First-principles data

compound & space group & case & theory & result \\
\hline
tetragonal Be$_{32}$V$_{2}$Ta$_{7}$Mg$_{2}$C$_{26}$ & P4/mmm, tetragonal & - & DFT (PBEsol) & shear modulus 204 GPa; Young's modulus (Y) 468 GPa \\
triclinic CsN$_{3}$O$_{6}$ & P1, triclinic & - & DFT (r2SCAN) & incompressibility 10 GPa \\
monoclinic IrY$_{2}$Se$_{5}$ & C2/m, monoclinic & - & r2SCAN+rVV10 & volume per atom 22 Å3/atom \\
monoclinic In$_{3}$Te$_{4}$Br & Cc, monoclinic & - & r2SCAN+rVV10 & volume per atom 36 Å3/atom \\
triclinic Ga$_{7}$Ni$_{12}$GeAs$_{4}$ & P1, triclinic & (001) surface plane, treated as non-magnetic & DFT (r2SCAN) & surface energy per unit area 1.4 J/m^2 \\
Ir2Zn3Sn5 & C2/c & compare: mixture & RPBE against the same mixture relaxed again & RPBE energy relative to the mixture of competing phases -21 meV atom⁻¹ \\
SrCa2CuFe2O7 & P4/mmm & - & r2SCAN+U & incompressibility 139 GPa \\
TaOsC & P4/nmm & - & DFT (r2SCAN) & incompressibility 345 GPa \\
TaGa2Ge2 & Cmcm & - & the learned potential PET-MAD, at its own relaxed structure and not DFT's & MLIP-relaxed volume 17.90 Å3/atom; ML-potential energy of formation for structures optimised with the same potential -0.026 eV/atom; MLIP energy above competing phases (MLIP-relaxed structures) 154 meV atom⁻¹ \\
tetragonal CaCu$_{2}$B$_{2}$O$_{6}$ & I$\bar{4}$2m, tetragonal & - & r2SCAN+U & incompressibility 90 GPa \\
trigonal V$_{2}$TiO$_{4}$ & P$\bar{3}$m1, trigonal & - & r2SCAN+U & E(trial's own order) − E(lowest order found, collinear or not) 2.9 meV per magnetic atom; noncollinear stabilization energy with the crystal structure held fixed 14.5 meV per magnetic atom; noncollinear (NCL) energy gain ΔE vs. the lowest collinear (CL) state 2.9 meV per magnetic atom; E(lowest coplanar or collinear) − E(noncoplanar) 0.0 meV per magnetic atom; energy of the FM state above the lowest magnetic order (collinear or noncollinear) 101 meV per magnetic atom \\
rhombohedral Ag$_{3}$ScSb$_{2}$ & R$\bar{3}$m, rhombohedral & - & r2SCAN+rVV10 & volume per atom 23 Å3/atom \\